According to r2SCAN on HSE06 geometries, the H-W pair (H_i–W_Hf) in ordered Hf0.5Zr0.5O2 [#7] (polar orthorhombic phase, Hf and Zr in alternate (001) planes, charge +1, spin 1, about C1 symmetry, nucleus: W with 7 O at 2.03 to 2.21 Å and 1 H at 2.41 Å, part of the defect and with the most spin) (remark: transition-metal guests' couplings missed their lab check; the orbital term is left out, and may be large; the isotropic part lacks core polarization; in a test radical the isotropic part was over 25% off the all-electron value) has an anisotropic ¹⁸³W hyperfine coupling constant b (A∥ = a + 2b) of 8.44 MHz.